Calculated properties

r2SCAN shifted to the HSE06 gap predicts that Tb3In5S12 [P2_1/m] has a zero-frequency electronic refractive index of 2.61, an ε_inf of 6.84, a refractive index at a wavelength of 589 nm of 2.83, a long-wavelength birefringence of 0.064, a double refraction for 589 nm light of 0.097 and a direct absorption onset at α = 1 μm⁻¹ of 2.50 eV. r2SCAN shifted to the HSE06 gap gives AlVO4 [P-1] a zero-frequency electronic refractive index of 1.98, an ε_inf of 3.92, a refractive index at a wavelength of 589 nm of 2.04, a long-wavelength birefringence of 0.081, a double refraction for 589 nm light of 0.088 and an Abbe number of 25.